{"compound": "Ag3AlGa2O6", "space_group": "C2/m", "method": "MACE-MPA-0 (machine-learned potential)", "bulk modulus K [GPa]": 144}
{"compound": "IrCsS2", "space_group": "R3m", "method": "PBEsol", "bulk modulus K [GPa]": 78}
{"compound": "SnCGeSi5", "space_group": "Pmm2", "method": "HISS", "bulk modulus K [GPa]": 102}
{"compound": "W2VC2N", "space_group": "Amm2", "method": "PBEsol", "bulk modulus K [GPa]": 382}
{"compound": "AlYTe2", "space_group": "Pm", "method": "PET-MAD-S 1.6 (machine-learned potential)", "bulk modulus K [GPa]": 52}
{"compound": "Y2SiGeO7", "space_group": "P2_1/m", "method": "MACE-MPA-0 (machine-learned potential)", "bulk modulus K [GPa]": 103}
{"compound": "GaY2Lu2N5", "space_group": "R-3m", "method": "SevenNet-l3i5 (machine-learned potential)", "bulk modulus K [GPa]": 182}
{"compound": "Hg4Mg2Te5Se", "space_group": "Cm", "method": "PET-OMat-S (machine-learned potential)", "bulk modulus K [GPa]": 34}
{"compound": "gamma-TiAl", "space_group": "P4/mmm", "experiment": "TiAl (γ, P4/mmm): bulk modulus 110 GPa (298 K)", "method": "PBEsol", "bulk modulus K [GPa]": 121}
{"compound": "TlCaO6I", "space_group": "P312", "method": "SevenNet-0+D3(BJ) (machine-learned potential)", "bulk modulus K [GPa]": 89}
{"compound": "Pb6SnSi", "space_group": "P3m1", "method": "PBEsol", "bulk modulus K [GPa]": 34}
{"compound": "RhIrMo2", "space_group": "Pmm2", "method": "PET-OMat-S (machine-learned potential)", "bulk modulus K [GPa]": 271}
{"compound": "GaAuZr", "space_group": "F-43m", "method": "HSE06", "bulk modulus K [GPa]": 129}
{"compound": "NbHf3C4", "space_group": "Pmmm", "method": "PBEsol", "bulk modulus K [GPa]": 273}
{"compound": "PtSnS4", "space_group": "P3m1", "system": "1 + 1 superlattice", "method": "rev-vdW-DF2", "bulk modulus K [GPa]": 41}
{"compound": "Co8N", "space_group": "Fm-3m", "method": "PBEsol", "bulk modulus K [GPa]": 249}
{"compound": "Cd2Pd3", "space_group": "I4/mmm", "method": "PET-OMat-S (machine-learned potential)", "bulk modulus K [GPa]": 120}
{"compound": "AlIn4N5", "space_group": "I-4m2", "method": "PET-OMat-S (machine-learned potential)", "bulk modulus K [GPa]": 130}
{"compound": "Al7P2Bi3Sb2", "space_group": "R3m", "method": "PET-MAD-S 1.6 (machine-learned potential)", "bulk modulus K [GPa]": 53}
{"compound": "CuIrHf", "space_group": "Cmcm", "method": "HSE06", "bulk modulus K [GPa]": 188}
{"compound": "Mg3Pd2Sc3Si", "space_group": "P-62m", "method": "PBEsol", "bulk modulus K [GPa]": 76}
{"compound": "Si6CSn3Ge2", "space_group": "C2", "method": "PET-OMAD-S (machine-learned potential)", "bulk modulus K [GPa]": 78}
{"compound": "Al2LaSb", "space_group": "P4/mmm", "method": "HSE06", "bulk modulus K [GPa]": 62}
{"compound": "Rh2HfLa", "space_group": "P4/mmm", "method": "SG4", "bulk modulus K [GPa]": 133}